compound; space group; method; m_h* (harmonic average over directions) [m_e]
yttrium scandium nitride Y2Sc3N5; #12; r²SCAN; 0.371